| Formula | Space group | System | Method | Substitution energy [eV] |
|---|---|---|---|---|
| Ca5SbP2 | Fmmm, No. 69 | Se substituting for P (SeP), 1 in every 8 substituted | DFT-r2SCAN | -1.00 |